Calculated properties

formula & symmetry & system & method & remark & result \\
\hline
θ-Al₂O₃ & - & v_O, on the O site with 3 Al neighbours at a mean 1.83 Å, net spin 0 μB at charge +2 and 1 μB at charge +1 & r²SCAN & one charge is never the lowest (negative U); such energies were too low in their lab check & vertical emission energy if radiative (electron capture at charge +2) 0.69 eV; vertical photoionization energy (electron release from charge +1) 5.31 eV; vertical emission energy if radiative (hole capture at charge +1) 0.26 eV; vertical photoionization energy (hole release from charge +2) 4.88 eV \\
bixbyite In₂O₃ & - & Cd_In, on the In site with 6 O neighbours at a mean 2.19 Å, net spin 2 μB at charge +1 and 1 μB at charge 0 & DD-r2SCAN & the same atoms are lower as another defect; the host also self-traps holes; such values missed their lab check & vertical emission energy if radiative (hole capture at charge 0) 0.20 eV; vertical photoionization energy (hole release from charge +1) 2.00 eV \\
α-quartz SiO2 & P3221 & Al on Si's site next to Zr on Si's site, net spin 2 μB at charge +1 and 1 μB at charge 0, in a metastable form at charge 0 & HISS & it has rearranged away from the named sites; the same atoms are lower as another defect; such values missed their lab check & vertical emission energy if radiative (electron capture at charge +1) 5.37 eV; vertical photoionization energy (hole release from charge +1) 3.61 eV \\
beta-Ga2O3 & C2/m & Na on Ga's site, on the Ga site with 6 O neighbours at a mean 2.00 Å, net spin 1 μB at charge +1 and 0 μB at charge 0 & HISS & such values missed their lab check & vertical emission energy if radiative (electron capture at charge +1) 2.33 eV; vertical photoionization energy (electron release from charge 0) 5.20 eV \\
anatase O₂Ti & I4₁/amd, no. 141 & Co_Ti, net spin 3 μB at charge +2 and 2 μB at charge +1, in a metastable form at charge +2 & HISS & the same atoms are lower as another defect; such values missed their lab check & vertical emission energy if radiative (electron capture at charge +2) 2.13 eV \\
HfO₄Zr & Pc, no. 7 & v_O–Si_Hf, on the O site with 2 Hf + 2 Zr neighbours at a mean 2.19 Å, net spin 1 μB at charge +1 and 0 μB at charge 0, in a metastable form at charge 0 & HISS & one charge is never the lowest (negative U); such values missed their lab check & vertical emission energy if radiative (electron capture at charge +1) 0.69 eV; vertical photoionization energy (electron release from charge 0) 2.59 eV \\
zinc-blende GaP & - & Ir_Ga, net spin 3 μB at charge -1 and 2 μB at charge -2 & DD-r2SCAN & the spin is unsure; such values missed their lab check & vertical emission energy if radiative (electron capture at charge -1) 0.28 eV; vertical photoionization energy (electron release from charge -2) 0.69 eV; vertical emission energy if radiative (hole capture at charge -2) 1.67 eV; vertical photoionization energy (hole release from charge -1) 2.07 eV \\
4H-SiC & P63mc & F on C's site next to interstitial F, on the quasi-cubic site of C, net spin 1 μB at charge +1 and 0 μB at charge 0 & DD-r2SCAN & such values missed their lab check & vertical emission energy if radiative (electron capture at charge +1) 0.41 eV; vertical photoionization energy (electron release from charge 0) 0.71 eV; vertical emission energy if radiative (hole capture at charge 0) 2.80 eV; vertical photoionization energy (hole release from charge +1) 3.09 eV \\
monoclinic HfO2 & P21/c & S on O's site next to a vacancy of O, on the O site with 3 Hf neighbours at a mean 2.08 Å and the O site with 3 Hf neighbours at a mean 2.08 Å, net spin 0 μB at charge +2 and 1 μB at charge +1, in a metastable form at charge +1 & HSE & it has rearranged away from the named sites; such energies were too low in their lab check & vertical emission energy if radiative (electron capture at charge +2) 0.40 eV; vertical photoionization energy (electron release from charge +1) 2.55 eV \\
monoclinic O₂Zr & - & Y_Zr, net spin 2 μB at charge +1 and 1 μB at charge 0, in a metastable form at charge 0 & HSE & the same atoms are lower as another defect; such energies were too low in their lab check & vertical emission energy if radiative (electron capture at charge +1) 3.55 eV \\
hexagonal La₂O₃ & - & Oᵢ, net spin 1 μB at charge -1 and 0 μB at charge -2 & HISS & one charge is never the lowest (negative U); such values missed their lab check & vertical emission energy if radiative (electron capture at charge -1) 2.28 eV; vertical photoionization energy (electron release from charge -2) 5.07 eV \\
cubic diamond (C) & - & v_C–O_C, net spin 1 μB at charge +1 and 2 μB at charge 0 & r²SCAN & may be a broken-symmetry spin state; such energies were too low in their lab check & vertical emission energy if radiative (electron capture at charge +1) 2.98 eV; vertical photoionization energy (electron release from charge 0) 3.17 eV; vertical emission energy if radiative (hole capture at charge 0) 1.18 eV; vertical photoionization energy (hole release from charge +1) 1.38 eV \\
zinc-blende InP & F-43m & In on P's site, net spin 3 μB at charge +1 and 2 μB at charge 0 & DD-r2SCAN & such values missed their lab check & vertical emission energy if radiative (electron capture at charge +1) 0.51 eV; vertical photoionization energy (electron release from charge 0) 1.03 eV; vertical emission energy if radiative (hole capture at charge 0) 0.45 eV; vertical photoionization energy (hole release from charge +1) 0.97 eV \\
tetragonal O₃SrTi & I4/mcm, no. 140 & Cr_Ti, net spin 0 μB at charge +2 and 1 μB at charge +1 & HISS & the same atoms are lower as another defect; depends on the cell's size; may include a distortion of the host itself; such values missed their lab check & vertical emission energy if radiative (electron capture at charge +2) 2.46 eV; vertical photoionization energy (hole release from charge +2) 1.60 eV \\
β-Si3N4 & P63/m & C on Si's site next to C on Si's site, net spin 0 μB at charge 0 and 1 μB at charge -1, in a metastable form at charge -1 & r²SCAN & one charge is never the lowest (negative U); the pair isn't bound at some charges; such energies were too low in their lab check & vertical emission energy if radiative (electron capture at charge 0) 1.10 eV; vertical photoionization energy (electron release from charge -1) 2.96 eV; vertical emission energy if radiative (hole capture at charge -1) 2.02 eV; vertical photoionization energy (hole release from charge 0) 3.89 eV \\
wurtzite GaN & P6₃mc, no. 186 & Sn_Ga–Mn_Ga, net spin 4 μB at charge +1 and 5 μB at charge 0 & HISS & such values missed their lab check & vertical emission energy if radiative (electron capture at charge +1) 1.96 eV; vertical photoionization energy (electron release from charge 0) 3.48 eV; vertical emission energy if radiative (hole capture at charge 0) 0.58 eV; vertical photoionization energy (hole release from charge +1) 2.10 eV \\
wurtzite AlN & - & v_N–B_Al, net spin 0 μB at charge +1 and 1 μB at charge 0 & r²SCAN & such energies were too low in their lab check & vertical emission energy if radiative (electron capture at charge +1) 0.17 eV; vertical photoionization energy (electron release from charge 0) 1.93 eV; vertical emission energy if radiative (hole capture at charge 0) 2.98 eV; vertical photoionization energy (hole release from charge +1) 4.74 eV \\
zinc-blende CdTe & F-43m, no. 216 & Teᵢ, net spin 0 μB at charge +2 and 1 μB at charge +1 & HSE & the same atoms are lower as another defect; such energies were too low in their lab check & vertical emission energy if radiative (electron capture at charge +2) 0.10 eV; vertical photoionization energy (hole release from charge +2) 1.41 eV \\
quartz-type GeO₂ & - & Al_Ge, net spin 1 μB at charge 0 and 0 μB at charge -1 & r²SCAN & such energies were too low in their lab check & vertical emission energy if radiative (electron capture at charge 0) 2.70 eV; vertical photoionization energy (hole release from charge 0) 1.52 eV \\
diamond cubic Si & Fd-3m, no. 227 & Pt_Si–Al_Si, net spin 1 μB at charge 0 and 0 μB at charge -1 & r²SCAN & the spin is unsure; such energies were too low in their lab check & vertical emission energy if radiative (electron capture at charge 0) 0.13 eV; vertical photoionization energy (electron release from charge -1) 0.40 eV; vertical emission energy if radiative (hole capture at charge -1) 0.37 eV; vertical photoionization energy (hole release from charge 0) 0.64 eV \\
diamond-cubic Ge & - & Pd_Ge, net spin 1 μB at charge +1 and 0 μB at charge 0 & r²SCAN & the spin is unsure; one charge would lose its carrier to a band; such energies were too low in their lab check & vertical emission energy if radiative (electron capture at charge +1) 0.44 eV \\
zinc-blende GeSi & - & v_Si–P_Si, an ordered alloy, net spin 0 μB at charge +1 and 1 μB at charge 0 & DD-r2SCAN & the same atoms are lower as another defect; the spin is unsure; a lower electronic state was found; such values missed their lab check & vertical emission energy if radiative (electron capture at charge +1) 0.88 eV; vertical photoionization energy (hole release from charge +1) 0.22 eV \\
zinc-blende AsGa & F-43m, no. 216 & Sn_As, net spin 1 μB at charge 0 and 0 μB at charge -1 & r²SCAN & depends on the cell's size; such energies were too low in their lab check & vertical emission energy if radiative (electron capture at charge 0) 0.73 eV; vertical photoionization energy (electron release from charge -1) 0.87 eV; vertical emission energy if radiative (hole capture at charge -1) 0.09 eV; vertical photoionization energy (hole release from charge 0) 0.22 eV \\
zircon-type O₄SiZr & - & Y_Zr, net spin 2 μB at charge +1 and 1 μB at charge 0 & HISS & such values missed their lab check & vertical emission energy if radiative (electron capture at charge +1) 5.30 eV; vertical photoionization energy (hole release from charge +1) 2.12 eV \\
rutile stannic oxide & - & rhenium substituting for tin, net spin 0 μB at charge +3 and 1 μB at charge +2 & DD-r2SCAN & such values missed their lab check & vertical emission energy if radiative (electron capture at charge +3) 2.20 eV; vertical photoionization energy (hole release from charge +3) 1.79 eV \\
rhombohedral AlLaO₃ & R-3c, no. 167 & v_Al, net spin 1 μB at charge 0 and 0 μB at charge -1 & r²SCAN & the same atoms are lower as another defect; one charge is never the lowest (negative U); the spin is unsure; such energies were too low in their lab check & vertical emission energy if radiative (electron capture at charge 0) 2.61 eV; vertical photoionization energy (hole release from charge 0) 1.78 eV \\